First-principles data

Compound & Case & Theory & Remark & Result \\
\hline
the aqueous equilibrium [Fe(H2O)6]³⁺ + C2F3O2⁻ ⇌ [Fe(C2F3O2)(H2O)5]²⁺ + H2O & ligand, in any protonation state: trifluoroacetate & PBE0-D3(BJ)/SMD//B3LYP-D4 with no outer waters & the same calculation in ωB97M-V/SMD missed its lab check; the method's mean absolute error on like measurements is 8.8 log units & log10 of the binding constant at 25 °C 7.8 \\
ligand exchange [Co(H$_{2}$O)$_{6}$]²⁺ + C$_{5}$H$_{7}$O$_{2}$⁻ ⇄ [Co(C$_{5}$H$_{7}$O$_{2}$)(H$_{2}$O)$_{4}$]⁺ + 2 H$_{2}$O in aqueous medium & ligand, in any protonation state: acetylacetonate & ωB97M-V/SMD//B3LYP-D4 with 12 explicit outer waters & this method missed its lab check; the method's mean absolute error on like measurements is 1.8 log units & log10 of the binding constant at 25 °C 7.8; standard Gibbs energy of reaction at 25 °C -44.2 kJ/mol \\
the aqueous equilibrium [Pt(H2O)4]²⁺ + C3H3N2⁻ ⇌ [Pt(C3H4N2)(OH)(H2O)2]⁺ + H2O & ligand, in any protonation state: pyrazole & r2SCAN-D4/SMD//B3LYP-D4 with 12 explicit outer waters & the same calculation in ωB97M-V/SMD missed its lab check; the method's mean absolute error on like measurements is 1.9 log units & log10 of the binding constant at 25 °C 20.9 \\
formation of the neutral complex [Cd(C$_{6}$H$_{4}$O$_{2}$)(H$_{2}$O)$_{3}$] from [Cd(H$_{2}$O)$_{7}$]²⁺ and C$_{6}$H$_{4}$O$_{2}$²⁻ with release of 4 H$_{2}$O in aqueous solution & ligand, in any protonation state: catecholate & ωB97M-V/SMD//B3LYP-D4 with 12 explicit outer waters plus a DLPNO-CCSD(T) correction found without them & the same calculation in ωB97M-V/SMD missed its lab check; the method's mean absolute error on like measurements is 2.3 log units & log10 of the binding constant at 25 °C 13.0 \\
[In(C$_{2}$H$_{3}$N$_{3}$)(H$_{2}$O)$_{5}$]³⁺ + C$_{2}$H$_{3}$N$_{3}$ ⇌ [In(C$_{2}$H$_{3}$N$_{3}$)$_{2}$(H$_{2}$O)$_{4}$]³⁺ + H$_{2}$O in water & ligand, in any protonation state: 1,2,4-triazole & ωB97M-V/C-PCM//B3LYP-D4 with no outer waters & the same calculation in ωB97M-V/SMD missed its lab check & log10 of the binding constant at 25 °C 6.1 \\
aqueous equilibrium [LaCl(H2O)7]²⁺ + Cl⁻ ⇌ [LaCl2(H2O)7]⁺ & - & ωB97M-V/C-PCM//B3LYP-D4 with no outer waters & the same calculation in ωB97M-V/SMD missed its lab check & log10 of the binding constant at 25 °C 7.5 \\
the aqueous equilibrium [Zn(H2O)6]²⁺ + C2H4NO2⁻ ⇌ [Zn(C2H4NO2)(H2O)4]⁺ + 2 H2O & ligand, in any protonation state: acetohydroxamate & PBE0-D3(BJ)/SMD//B3LYP-D4 with no outer waters & the same calculation in ωB97M-V/SMD missed its lab check; the method's mean absolute error on like measurements is 8.8 log units & log10 of the binding constant at 25 °C 16.1 \\
substitution of C$_{2}$H$_{3}$O$_{2}$⁻ for H$_{2}$O in aqueous [Al(H$_{2}$O)$_{6}$]³⁺ to form [Al(C$_{2}$H$_{3}$O$_{2}$)(H$_{2}$O)$_{5}$]²⁺ & ligand, in any protonation state: acetate & ωB97M-V/SMD//B3LYP-D4 with no outer waters & this method missed its lab check; the method's mean absolute error on like measurements is 8.1 log units & log10 of the binding constant at 25 °C 13.7; standard Gibbs energy of reaction at 25 °C -78.3 kJ/mol \\
complex formation in aqueous solution according to [Cu(H$_{2}$O)$_{4}$]⁺ + C$_{2}$H$_{8}$N$_{2}$ ⇄ [Cu(C$_{2}$H$_{8}$N$_{2}$)(H$_{2}$O)]⁺ + 3 H$_{2}$O & ligand, in any protonation state: ethylenediamine & ωB97M-V/SMD//B3LYP-D4 with no outer waters & this method missed its lab check; the method's mean absolute error on like measurements is 8.1 log units & log10 of the binding constant at 25 °C 11.9; standard Gibbs energy of reaction at 25 °C -68.0 kJ/mol \\
[Bi(H$_{2}$O)$_{8}$]³⁺ + C$_{3}$H$_{4}$N$_{2}$ ⇌ [Bi(C$_{3}$H$_{4}$N$_{2}$)(H$_{2}$O)$_{7}$]³⁺ + H$_{2}$O in water & ligand, in any protonation state: pyrazole & LC-ωPBE-D3(BJ)/SMD//B3LYP-D4 with no outer waters & the same calculation in ωB97M-V/SMD missed its lab check; the method's mean absolute error on like measurements is 8.8 log units & log10 of the binding constant at 25 °C 1.8 \\
complexation reaction [In(H$_{2}$O)$_{6}$]³⁺ + C$_{6}$H$_{4}$O$_{2}$²⁻ = [In(C$_{6}$H$_{4}$O$_{2}$)(H$_{2}$O)$_{4}$]⁺ + 2 H$_{2}$O in water & ligand, in any protonation state: catecholate & PBE0-D3(BJ)/SMD//B3LYP-D4 with no outer waters & the same calculation in ωB97M-V/SMD missed its lab check; the method's mean absolute error on like measurements is 8.8 log units & log10 of the binding constant at 25 °C 38.5 \\
reaction [RuF2(H2O)4]⁺ + F⁻ ⇌ [RuF3(H2O)3] + H2O in aqueous solution & - & PBE0-D3(BJ)/SMD//B3LYP-D4 with no outer waters & the same calculation in ωB97M-V/SMD missed its lab check; the method's mean absolute error on like measurements is 8.8 log units & log10 of the binding constant at 25 °C 14.3 \\
formation of [Zn(C$_{4}$H$_{4}$NO$_{2}$)(H$_{2}$O)$_{5}$]⁺ from [Zn(H$_{2}$O)$_{6}$]²⁺ and C$_{4}$H$_{4}$NO$_{2}$⁻ with release of H$_{2}$O in aqueous solution & ligand, in any protonation state: succinimidate & ωB97M-V/SMD//B3LYP-D4 with 12 explicit outer waters & this method missed its lab check; the method's mean absolute error on like measurements is 1.8 log units; a structure keeps a stray imaginary mode & log10 of the binding constant at 25 °C 4.7; standard Gibbs energy of reaction at 25 °C -26.6 kJ/mol \\
the aqueous equilibrium [Ag(H2O)5]⁺ + C6H4N3⁻ ⇌ [Ag(C6H4N3)(H2O)] + 4 H2O & ligand, in any protonation state: benzotriazole & r2SCAN-D4/SMD//B3LYP-D4 with no outer waters & the same calculation in ωB97M-V/SMD missed its lab check; the method's mean absolute error on like measurements is 8.8 log units; a structure keeps a stray imaginary mode & log10 of the binding constant at 25 °C 11.2 \\
the aqueous equilibrium [Ca(H2O)8]²⁺ + C2H6O7P2²⁻ ⇌ [Ca(C2H6O7P2)(H2O)5] + 3 H2O & ligand, in any protonation state: 1-hydroxyethane-1,1-diphosphonate & r2SCAN-D4/SMD//B3LYP-D4 with 12 explicit outer waters & the same calculation in ωB97M-V/SMD missed its lab check; the method's mean absolute error on like measurements is 1.9 log units & log10 of the binding constant at 25 °C 6.3 \\
aqueous ligand substitution [CoCl$_{3}$(H$_{2}$O)$_{3}$] + Cl⁻ → [CoCl$_{4}$(H$_{2}$O)$_{2}$]⁻ + H$_{2}$O & - & PBE0-D3(BJ)/SMD//B3LYP-D4 with no outer waters & the same calculation in ωB97M-V/SMD missed its lab check; the method's mean absolute error on like measurements is 8.8 log units; a closed shell was kept, though an open one is lower; a structure keeps a stray imaginary mode & log10 of the binding constant at 25 °C 4.7 \\
complexation reaction [Al(H$_{2}$O)$_{6}$]³⁺ + C$_{6}$H$_{4}$O$_{2}$²⁻ = [Al(C$_{6}$H$_{4}$O$_{2}$)(H$_{2}$O)$_{4}$]⁺ + 2 H$_{2}$O in water & ligand, in any protonation state: catecholate & r2SCAN-D4/SMD//B3LYP-D4 with 12 explicit outer waters & the same calculation in ωB97M-V/SMD missed its lab check; the method's mean absolute error on like measurements is 1.9 log units & log10 of the binding constant at 25 °C 17.8 \\
formation of the neutral complex [Fe(C$_{4}$H$_{4}$O$_{6}$)(H$_{2}$O)$_{3}$] from [Fe(H$_{2}$O)$_{6}$]²⁺ and C$_{4}$H$_{4}$O$_{6}$²⁻ with release of 3 H$_{2}$O in aqueous solution & ligand, in any protonation state: L-tartrate & r2SCAN-D4/SMD//B3LYP-D4 with no outer waters & the same calculation in ωB97M-V/SMD missed its lab check; the method's mean absolute error on like measurements is 8.8 log units & log10 of the binding constant at 25 °C 10.2 \\
[Ga(NH$_{3}$)$_{4}$(H$_{2}$O)$_{2}$]³⁺ + NH$_{3}$ ⇌ [Ga(NH$_{3}$)$_{5}$(H$_{2}$O)]³⁺ + H$_{2}$O in water & - & ωB97M-V/SMD//B3LYP-D4 with no outer waters & this method missed its lab check; the method's mean absolute error on like measurements is 8.1 log units & log10 of the binding constant at 25 °C 5.1; standard Gibbs energy of reaction at 25 °C -29.2 kJ/mol \\
complexation reaction [Ga(H$_{2}$O)$_{6}$]³⁺ + H$_{2}$P$_{2}$O$_{7}$²⁻ = [Ga(H$_{2}$P$_{2}$O$_{7}$)(H$_{2}$O)$_{4}$]⁺ + 2 H$_{2}$O in water & ligand, in any protonation state: pyrophosphate & DLPNO-CCSD(T)/CBS//B3LYP-D4 plus ωB97M-V/SMD solvation with no outer waters & the same calculation in ωB97M-V/SMD missed its lab check; the method's mean absolute error on like measurements is 9.5 log units & log10 of the binding constant at 25 °C 22.1 \\
substitution of CH$_{3}$S⁻ for H$_{2}$O in aqueous [Ga(H$_{2}$O)$_{6}$]³⁺ to form [Ga(CH$_{3}$S)(H$_{2}$O)$_{5}$]²⁺ & ligand, in any protonation state: methanethiolate & LC-ωPBE-D3(BJ)/SMD//B3LYP-D4 with no outer waters & the same calculation in ωB97M-V/SMD missed its lab check; the method's mean absolute error on like measurements is 8.8 log units & log10 of the binding constant at 25 °C 23.1 \\
ligand exchange reaction [Ca(H$_{2}$O)$_{8}$]²⁺ + NH$_{3}$ → [Ca(NH$_{3}$)(H$_{2}$O)$_{7}$]²⁺ + H$_{2}$O in water & - & r2SCAN-D4/SMD//B3LYP-D4 with 12 explicit outer waters & the same calculation in ωB97M-V/SMD missed its lab check; the method's mean absolute error on like measurements is 1.9 log units & log10 of the binding constant at 25 °C 1.4 \\
[Ru(H$_{2}$O)$_{6}$]³⁺ + CH$_{4}$N$_{2}$O ⇌ [Ru(CH$_{4}$N$_{2}$O)(H$_{2}$O)$_{5}$]³⁺ + H$_{2}$O in water & ligand, in any protonation state: urea & ωB97M-V/SMD//B3LYP-D4 with 12 explicit outer waters & this method missed its lab check; the method's mean absolute error on like measurements is 1.8 log units & log10 of the binding constant at 25 °C 0.9; standard Gibbs energy of reaction at 25 °C -4.9 kJ/mol \\
aqueous equilibrium [In(SO4)(H2O)5]⁺ + SO4²⁻ ⇌ [In(SO4)2(H2O)4]⁻ + H2O & ligand, in any protonation state: sulfate & r2SCAN-D4/SMD//B3LYP-D4 with 12 explicit outer waters & the same calculation in ωB97M-V/SMD missed its lab check; the method's mean absolute error on like measurements is 1.9 log units & log10 of the binding constant at 25 °C -0.1 \\
aqueous ligand substitution [AuI(H$_{2}$O)] + I⁻ → [AuI$_{2}$]⁻ + H$_{2}$O & - & ωB97M-V/C-PCM//B3LYP-D4 with no outer waters & the same calculation in ωB97M-V/SMD missed its lab check & log10 of the binding constant at 25 °C 13.0 \\
ligand exchange reaction [Cu(C$_{2}$H$_{8}$N$_{2}$)(H$_{2}$O)$_{3}$]²⁺ + C$_{2}$H$_{8}$N$_{2}$ → [Cu(C$_{2}$H$_{8}$N$_{2}$)$_{2}$(H$_{2}$O)$_{2}$]²⁺ + H$_{2}$O in water & ligand, in any protonation state: ethylenediamine & PBE0-D3(BJ)/SMD//B3LYP-D4 with no outer waters & the same calculation in ωB97M-V/SMD missed its lab check; the method's mean absolute error on like measurements is 8.8 log units & log10 of the binding constant at 25 °C 16.0 \\
the aqueous equilibrium [Cr(HO2)(H2O)5]²⁺ + HO2⁻ ⇌ [Cr(HO2)2(H2O)4]⁺ + H2O & ligand, in any protonation state: peroxide & PBE0-D3(BJ)/SMD//B3LYP-D4 with 12 explicit outer waters & the same calculation in ωB97M-V/SMD missed its lab check; the method's mean absolute error on like measurements is 2.2 log units & log10 of the binding constant at 25 °C 6.0 \\
complexation reaction [In(H$_{2}$O)$_{6}$]³⁺ + C$_{2}$H$_{6}$O$_{7}$P$_{2}$²⁻ = [In(C$_{2}$H$_{6}$O$_{7}$P$_{2}$)(H$_{2}$O)$_{4}$]⁺ + 2 H$_{2}$O in water & ligand, in any protonation state: 1-hydroxyethane-1,1-diphosphonate & ωB97M-V/SMD//B3LYP-D4 with no outer waters & this method missed its lab check; the method's mean absolute error on like measurements is 8.1 log units & log10 of the binding constant at 25 °C 21.4; standard Gibbs energy of reaction at 25 °C -122.0 kJ/mol \\
ligand exchange reaction [Pt(H$_{2}$O)$_{4}$]²⁺ + C$_{3}$H$_{4}$N$_{2}$ → [Pt(C$_{3}$H$_{4}$N$_{2}$)(H$_{2}$O)$_{3}$]²⁺ + H$_{2}$O in water & ligand, in any protonation state: imidazole & DLPNO-CCSD(T)/CBS//B3LYP-D4 plus ωB97M-V/SMD solvation with no outer waters & the same calculation in ωB97M-V/SMD missed its lab check; the method's mean absolute error on like measurements is 9.5 log units & log10 of the binding constant at 25 °C 16.6 \\
the aqueous equilibrium [Co(NH3)4(H2O)2]³⁺ + NH3 ⇌ [Co(NH3)5(H2O)]³⁺ + H2O & - & ωB97M-V/SMD//B3LYP-D4 with 12 explicit outer waters & this method missed its lab check; the method's mean absolute error on like measurements is 1.8 log units & log10 of the binding constant at 25 °C 5.8; standard Gibbs energy of reaction at 25 °C -32.9 kJ/mol \\
aqueous equilibrium [MnF4(H2O)2]⁻ + F⁻ ⇌ [MnF5]²⁻ + 2 H2O & - & LC-ωPBE-D3(BJ)/SMD//B3LYP-D4 with no outer waters & the same calculation in ωB97M-V/SMD missed its lab check; the method's mean absolute error on like measurements is 8.8 log units & log10 of the binding constant at 25 °C 8.9 \\
complex formation in aqueous solution according to [Cu(NH$_{3}$)(H$_{2}$O)$_{2}$]⁺ + NH$_{3}$ ⇄ [Cu(NH$_{3}$)$_{2}$]⁺ + 2 H$_{2}$O & - & DLPNO-CCSD(T)/CBS//B3LYP-D4 plus ωB97M-V/SMD solvation with no outer waters & the same calculation in ωB97M-V/SMD missed its lab check; the method's mean absolute error on like measurements is 9.5 log units & log10 of the binding constant at 25 °C 10.6 \\